First-principles data

When NV⁻ in diamond with cap Ge, 3.55% ¹³C is calculated with r2SCAN hyperfine tensors, the nuclear memories per centre is 1.41.